Calculated properties

DFT (PBEsol) run on trigonal HgMnSeTe (space group P3m1) (remark: not the ground state) finished: volume = 29.6 Å³/atom
rVV10 run on tetragonal tin cadmium oxide Sn5Cd3O8 (space group P4mm) finished: density of states within about 0.4 eV of the Fermi level = 0.325 states/eV per atom
LAK run on cubic Ce-Zr-Ni compound CeZrNi4 (space group F-43m), uniaxially strained by +3% along [111], zero transverse strain finished: density of states within about 0.2 eV of the Fermi level = 1.333 states/eV per atom
DFT (PBEsol) run on In3AlN4 (space group Pm), -1.5% biaxial strain in the (001) plane finished: volume = 13.9 Å³/atom
DFT (PBE) run on monoclinic AgGaSeTe (space group Cc), ε_biax = +1.2% in the (001) plane finished: computed smallest direct gap = 0.289 eV
SCAN run on tetragonal manganese selenide (space group I-4m2), ε_biax = -1% in the (110) plane finished: net moment = 0.00 μB/atom
BLYP run on InGa2AsSb2 (space group P3m1) finished: density of states within about 0.2 eV of the Fermi level = 0.105 states/eV per atom
DFT (PBEsol) run on monoclinic lithium tantalum niobium oxide Li2TaNbO6 (space group C2), uniaxial [001] strain of -1% finished: lattice constant a = 5.037 Å, lattice constant b = 9.597 Å, lattice constant c = 4.994 Å, density = 5.407 g/cm³, mean distance to the nearest neighbour = 1.980 Å, shortest distance from O to its first shell of neighbours = 1.948 Å
DFT (PBE) run on novgorodovaite (CaCH2O3Cl), ε_biax = -1% in the (001) plane finished: computed band gap = 3.49 eV
PBE0@PBE run on tetragonal barium hafnium oxide Ba2HfO4 (space group I4/mmm) finished: computed band gap = 5.80 eV
DFT (PBEsol) run on In2AlN2As (space group Pm), on the lattice of In2AlN2P finished: computed band gap = 0.00 eV
DFT (PBE) run on monoclinic Ru-Pt-Cu-Al compound Ru4PtCu4Al3 (space group Cm), ε_biax = +1% in the (001) plane finished: computed band gap = 0.00 eV
optB88-vdW run on K3NaTe2O8 (space group P-3m1) finished: mean electron mass = 0.55 m_e
r2SCAN meta-GGA run on Mg5Pb (space group R32) finished: computed band gap = 0.00 eV
WC run on tetragonal sodium lithium iron arsenide NaLiFe2As2 (space group P4mm) finished: computed band gap = 0.00 eV
PBE+D3(BJ) run on hexagonal Sr-Au compound SrAu2 (space group P6/mmm), ε_biax = -1.5% in the (0001) plane (remark: without LO-TO splitting) finished: top optical phonon = 141 cm-1
DFT (PBEsol) run on hexagonal AlC4SiW6 (space group P-6m2) finished: volume = 12.1 Å³/atom
DFT (PBEsol) run on CrMoNi6 (space group Pmm2) finished: net moment = 0.19 μB/atom
r2SCAN meta-GGA run on trigonal cesium magnesium bismuth hydride CsMgBiH6 (space group P3m1) finished: density = 3.450 g/cm³, mean distance to the nearest neighbour = 1.942 Å, lattice constant a = 6.672 Å, lattice constant c = 4.647 Å, mean distance from the Cs site to its 12 nearest neighbours = 3.246 Å
DFT (PBEsol) run on VNbO4 (space group P-421m) finished: density of states within about 0.4 eV of the Fermi level = 0.401 states/eV per atom, spin polarisation near the Fermi level = 86.34 %, largest spin moment on one atom = 1.359 μB
r2SCAN meta-GGA run on rhombohedral Ta-W-Ir-Cu compound TaWIr3Cu (space group R3m) finished: computed band gap = 0.00 eV
PET-OMat-S (machine-learned potential) run on orthorhombic W-Pt-Ni compound W2PtNi (space group Pmmm), ε_biax = +0.5% in the (001) plane finished: lowest optical phonon at the zone centre (negative if imaginary) = 72.90 cm⁻¹
DFT (PBEsol) run on kesterite CZTS, ε_biax = -2.4% in the (001) plane finished: energy relative to the unstrained cell = 6.483 meV/atom, mean in-plane stress, positive in tension = -2.162 GPa
SevenNet-l3i5 (machine-learned potential) run on hexagonal Al-Ta compound Al2Ta (space group P6/mmm) finished: volume = 16.1 Å³/atom
PET-OMAD-S (machine-learned potential) run on rhombohedral Al2AsIn2Sb3 (space group R3m) finished: lowest optical phonon at the zone centre (negative if imaginary) = 28.80 cm⁻¹
PBE+D3(BJ) run on trigonal zirconium tin sulfide ZrSnS4 (space group P3m1), +3% [1-100]/[0001] shear strain finished: energy relative to the unstrained cell = 0.537 meV/atom, shear stress = 0.248 GPa
DFT (PBE) run on hexagonal tungsten phosphide (space group P6_3/mmc) finished: density of states within about 0.2 eV of the Fermi level = 0.966 states/eV per atom, energy relative to the WC type structure = 679.5 meV/atom
GLLB-SC run on cubic N8PbSi5 (space group F-43m) finished: computed band gap = 3.60 eV
PW91 run on tetragonal zirconium hafnium oxide ZrHfO4 (space group P-4m2) finished: computed smallest direct gap = 4.322 eV
DFT (PBE) run on Al5PAs2Sb2 (space group Cm), +2.4% uniaxial strain along [001], other dimensions held (remark: doubtful) finished: hole mass (harmonic mean over directions) = 0.340 m_e
DFT (PBEsol) run on trigonal Hg2S3SeZn2 (space group P3m1) finished: volume = 23.0 Å³/atom
PET-OMat-S (machine-learned potential) run on hexagonal cesium zirconium chloride CsZrCl3 (space group P6_3/mmc) finished: volume = 30.9 Å³/atom